compound, symmetry, functional, net moment without 4f moments [μB per formula unit], magnetisation without 4f moments [T], spin polarisation at Fermi level percent without 4f moments
Er2Pd2Te2Y5, "Imm2, no. 44", r2SCAN, 0.77, 0.030, 12